First-principles data

When gaseous OsF6 (name: osmium hexafluoride) is calculated with ωB97M-V//ωB97X-D3(BJ) (remark: the singlet is spin-contaminated, so the true gap is probably about twice this), the triplet-to-singlet electronic energy change is 0.31 eV. We ran ωB97M-V//ωB97X-D3(BJ) on gaseous Sb(OMe) (name: methoxoantimony) (remark: the singlet is spin-contaminated, so the true gap is probably about twice this) and found that its triplet-to-singlet electronic energy change is 0.23 eV. We ran B2GP-PLYP-D3(BJ)//ωB97X-D3(BJ) on gaseous Rh(hfac) (name: (hexafluoroacetylacetonato)rhodium) (remark: the singlet is spin-contaminated, so the true gap may differ much; a ground state's spin is unsure) and found that its triplet-to-singlet electronic energy change is 0.14 eV. When gaseous ZrH2Cl⁻ (triplet, anion of: chlorodihydridozirconium) is calculated with PBE0-D3(BJ)//ωB97X-D3(BJ) (remark: the singlet is spin-contaminated, so the true gap may differ much; a ground state's spin is unsure), the triplet-to-singlet electronic energy change is 0.14 eV. When gaseous Ir(O2CH) (name: (formato)iridium) is calculated with ωB97M-V//ωB97X-D3(BJ) (remark: the singlet is spin-contaminated, so the true gap may differ much; a ground state's spin is unsure), the triplet-to-singlet electronic energy change is 0.13 eV. When gaseous Ta(NtBu)⁻ (triplet, anion of: (tert-butylimido)tantalum) is calculated with B2GP-PLYP-D3(BJ)//ωB97X-D3(BJ) (remark: the singlet is spin-contaminated, so the true gap is probably about twice this; spin-contaminated), the triplet-to-singlet electronic energy change is 0.20 eV. We ran ωB97M-V//ωB97X-D3(BJ) on gaseous CH⁻ (triplet, anion of: methylidyne) (remark: the singlet is spin-contaminated, so the true gap is probably about twice this) and found that its triplet-to-singlet electronic energy change is 0.48 eV. When gaseous Mo(MeCp)(CO)2⁺ (triplet, cation of: dicarbonyl(methylcyclopentadienyl)molybdenum) is calculated with ωB97M-V//ωB97X-D3(BJ) (remark: the singlet is spin-contaminated, so the true gap may differ much; a ground state's spin is unsure), the triplet-to-singlet electronic energy change is 0.03 eV. When gaseous As(vinyl) (name: vinylarsenic) is calculated with PBE0-D3(BJ)//ωB97X-D3(BJ) (remark: the singlet is spin-contaminated, so the true gap is probably about twice this), the triplet-to-singlet electronic energy change is 0.30 eV. When gaseous WF(OH) (name: fluoro(hydroxo)tungsten) is calculated with PBE0-D3(BJ)//ωB97X-D3(BJ) (remark: the singlet is spin-contaminated, so the true gap is probably about twice this; a ground state's spin is unsure), the triplet-to-singlet electronic energy change is 0.24 eV. We ran ωB97M-V//ωB97X-D3(BJ) on gaseous NiCl⁻ (triplet, anion of: nickel monochloride) (remark: the singlet is spin-contaminated, so the true gap is probably about twice this; a ground state's spin is unsure) and found that its triplet-to-singlet electronic energy change is 0.18 eV. When gaseous Sn(SH)⁻ (triplet, anion of: (sulfanyl)tin) is calculated with PBE0-D3(BJ)//ωB97X-D3(BJ) (remark: the singlet is spin-contaminated, so the true gap is probably about twice this), the triplet-to-singlet electronic energy change is 0.20 eV. When gaseous NiCl2(NMe3) (name: dichloro(trimethylamine)nickel) is calculated with PBE0-D3(BJ)//ωB97X-D3(BJ) (remark: the singlet is spin-contaminated, so the true gap is probably about twice this), the triplet-to-singlet electronic energy change is 0.45 eV. We ran B2GP-PLYP-D3(BJ)//ωB97X-D3(BJ) on gaseous TiCl(OEt) (name: chloro(ethoxo)titanium) (remark: the singlet is spin-contaminated, so the true gap is probably about twice this) and found that its triplet-to-singlet electronic energy change is 0.42 eV. We ran r2SCAN-D4//ωB97X-D3(BJ) on gaseous Ir(C5Me5)(CO) (name: carbonyl(pentamethylcyclopentadienyl)iridium) (remark: the singlet is spin-contaminated, so the true gap may differ much; a ground state's spin is unsure) and found that its triplet-to-singlet electronic energy change is 0.11 eV. When gaseous IrH (name: iridium monohydride) is calculated with r2SCAN-D4//ωB97X-D3(BJ) (remark: the singlet is spin-contaminated, so the true gap is probably about twice this), the triplet-to-singlet electronic energy change is 0.23 eV. When gaseous TaF(OH)⁻ (triplet, anion of: fluoro(hydroxo)tantalum) is calculated with r2SCAN-D4//ωB97X-D3(BJ) (remark: the singlet is spin-contaminated, so the true gap is probably about twice this; a ground state's spin is unsure), the triplet-to-singlet electronic energy change is -0.08 eV. When gaseous MoCl4(NCMe)2 (name: bis(acetonitrile)tetrachloromolybdenum) is calculated with r2SCAN-D4//ωB97X-D3(BJ) (remark: the singlet is spin-contaminated, so the true gap is probably about twice this), the triplet-to-singlet electronic energy change is 0.32 eV. When gaseous CuFCl⁺ (triplet, cation of: chlorofluorocopper) is calculated with PBE0-D3(BJ)//ωB97X-D3(BJ) (remark: the singlet is spin-contaminated, so the true gap is probably about twice this; a ground state's spin is unsure), the triplet-to-singlet electronic energy change is 0.04 eV. When gaseous RhCl(NH2)⁺ (triplet, cation of: amidochlororhodium) is calculated with r2SCAN-D4//ωB97X-D3(BJ) (remark: the singlet is spin-contaminated, so the true gap is probably about twice this), the triplet-to-singlet electronic energy change is 0.13 eV. When gaseous B(AsH3)⁻ (triplet, in loosely held pieces, anion of: (arsine)boron) is calculated with B2GP-PLYP-D3(BJ)//ωB97X-D3(BJ) (remark: the singlet is spin-contaminated, so the true gap is probably about twice this), the triplet-to-singlet electronic energy change is 0.32 eV. When gaseous Nb(OEt)2⁺ (triplet, cation of: diethoxoniobium) is calculated with B2GP-PLYP-D3(BJ)//ωB97X-D3(BJ) (remark: the singlet is spin-contaminated, so the true gap is probably about twice this), the triplet-to-singlet electronic energy change is 0.36 eV. When gaseous RhO(OH)2⁺ (triplet, cation of: dihydroxooxorhodium) is calculated with ωB97M-V//ωB97X-D3(BJ) (remark: the singlet is spin-contaminated, so the true gap is probably about twice this; a ground state's spin is unsure), the triplet-to-singlet electronic energy change is 0.04 eV. We ran PBE0-D3(BJ)//ωB97X-D3(BJ) on gaseous SnCp⁻ (triplet, rearranged, anion of: (cyclopentadienyl)tin) (remark: the singlet is spin-contaminated, so the true gap is probably about twice this) and found that its triplet-to-singlet electronic energy change is 0.21 eV. We ran r2SCAN-D4//ωB97X-D3(BJ) on gaseous BH(PH3) (name: hydrido(phosphine)boron) and found that its triplet-to-singlet electronic energy change is 0.33 eV. We ran PBE0-D3(BJ)//ωB97X-D3(BJ) on gaseous MoHCl3 (name: trichlorohydridomolybdenum) (remark: the singlet is spin-contaminated, so the true gap is probably about twice this) and found that its triplet-to-singlet electronic energy change is 0.38 eV. When gaseous Ru(PH3) (name: (phosphine)ruthenium) is calculated with PBE0-D3(BJ)//ωB97X-D3(BJ) (remark: the singlet is spin-contaminated, so the true gap is probably about twice this; a species has a lower, rearranged form), the triplet-to-singlet electronic energy change is 0.18 eV. We ran ωB97M-V//ωB97X-D3(BJ) on gaseous Mo(O)H2 (name: dihydridooxomolybdenum) (remark: the singlet is spin-contaminated, so the true gap is probably about twice this) and found that its triplet-to-singlet electronic energy change is 0.33 eV. When gaseous MoCl5(SMe2)⁻ (triplet, anion of: pentachloro(dimethyl sulfide)molybdenum) is calculated with r2SCAN-D4//ωB97X-D3(BJ) (remark: the singlet is spin-contaminated, so the true gap is probably about twice this), the triplet-to-singlet electronic energy change is 0.36 eV. We ran PBE0-D3(BJ)//ωB97X-D3(BJ) on gaseous IrMeF3⁻ (triplet, anion of: trifluoro(methyl)iridium) (remark: the singlet is spin-contaminated, so the true gap is probably about twice this) and found that its triplet-to-singlet electronic energy change is 0.38 eV. We ran ωB97M-V//ωB97X-D3(BJ) on gaseous WCpH (name: (cyclopentadienyl)hydridotungsten) (remark: the singlet is spin-contaminated, so the true gap is probably about twice this) and found that its triplet-to-singlet electronic energy change is 0.10 eV. We ran PBE0-D3(BJ)//ωB97X-D3(BJ) on gaseous SiBr⁻ (triplet, anion of: bromosilylidyne radical) (remark: the singlet is spin-contaminated, so the true gap is probably about twice this) and found that its triplet-to-singlet electronic energy change is 0.21 eV.